DFT results

* C2H3CdCl2N3S (P21/c): r²SCAN+rVV10 energy separation ΔE to the next valence band 0.00 eV